SrWN3 (P21/c) by r2SCAN+rVV10 -> theoretical density 7.13 g/cc, decomposition energy (negative if stable) 94 meV/atom, atomization energy per atom 5.78 eV atom⁻¹